DFT results

Within HSE06, interstitial carbon close to the interface of SiO2 with the (11-20) face of 4H-SiC (0.9 Å into the 4H-SiC from interface 1, bonded to 1 C + 2 Si at charge +2, bonded to 1 C + 3 Si at charge -2) (remark: one site in one model; one charge is only metastable; the defect moves or rebonds away from this site; this method missed its lab check) is found to have a transition level above valence band of 4H-SiC (+2/+1) of -0.06 eV, a transition level below conduction band of 4H-SiC (+2/+1) of 3.20 eV, a transition level above valence band of amorphous SiO2 (+2/+1) of 2.34 eV and a transition level below conduction band of amorphous SiO2 (+2/+1) of 5.13 eV.